Simulation summary

At the r2SCAN meta-GGA level, cubic Cu1 La1 Pd1 Y1 (space group F-43m, #216) shows a density of states within about 0.4 eV of the Fermi level of 0.694 states/eV per atom.
At the r2SCAN+D3(BJ)-ATM level, the point defect V<sub>Pt</sub><sup>0</sup> (site 3 of 4) in monoclinic Pt4 S4 Se3 Te1 (space group Pm, #6) (supercell of 24 atoms) shows a density of states within about 0.4 eV of the Fermi level of 0.211 states/eV per atom.
At the r2SCAN meta-GGA level, Co substituting for Cu in PdCuAl2 (space group P4/mmm) (1 in 8) shows a density of states within about 0.4 eV of the Fermi level of 0.250 states/eV per atom.
According to r2SCAN meta-GGA, orthorhombic Cr<sub>3</sub>C<sub>2</sub> (trichromium dicarbide) (space group Cmcm, #63) has a density of states within about 0.4 eV of the Fermi level of 0.757 states/eV per atom.
At the SG4 level, the point defect Au<sub>Ag</sub> in orthorhombic Ag1 Cu4 Ti3 (space group Pmm2, #25) (1 out of 4) shows a density of states within about 0.4 eV of the Fermi level of 0.828 states/eV per atom.
At the r2SCAN+SOC level, the point defect Pt<sub>Rh</sub><sup>0</sup> in tetragonal B1 Pt1 Rh2 Sc1 (space group P4/mmm, #123) (supercell of 30 atoms) shows a density of states within about 0.4 eV of the Fermi level of 0.338 states/eV per atom.
At the r2SCAN meta-GGA level, triclinic Ge1 Sc5 Te5 (space group P-1, #2) shows a density of states within about 0.4 eV of the Fermi level of 0.306 states/eV per atom.
According to r2SCAN+SOC, monoclinic Nb5 Sn1 (space group C2/m, #12) has a density of states within about 0.4 eV of the Fermi level of 0.804 states/eV per atom.